Simulation summary

compound & system & theory & remark & result \\
\hline
amorphous 5:1:6 indium-gallium-zinc oxide & In atom (bonded to 5 O at 2.08 to 2.15 Å), no defects, quench #1 & HSE06 on r2SCAN geometries & such values missed their lab check, which had only other elements; a learned potential made the glass & quadrupole coupling C_Q of ¹¹⁵In 268 MHz \\
amorphous Si₃N₄ surface with 4.3 NH₂ nm⁻² and 4.3 NH nm⁻² & reaction RuO4 → RuO4* (in which the surface's Si-N bond parts) at a full inhibitor layer of butylamine (bound by BuNH2 → C4H11N*; 1.7 per nm²), less one molecule per cell,, cell footprint 1.16 nm², gas pressure set to 10 Pa & transition-state theory on r2SCAN+rVV10 & not checked against measurements; a lower path may exist; from a constrained structure, not a true saddle; its edge-sharing tetrahedra may be unusually reactive; one patch of a glass that a learned potential made; other bonds change too; the adsorbed precursor is ionized, so this holds only at about one per cell; the slab has a lower form; with estimated vibrations & log10 of the net rate per site in s⁻¹, ignoring competing reactions (150 °C) -18.9; log10 of the net rate per site in s⁻¹, ignoring competing reactions (250 °C) -15.1; log10 of the net rate per site in s⁻¹, ignoring competing reactions (350 °C) -12.5 \\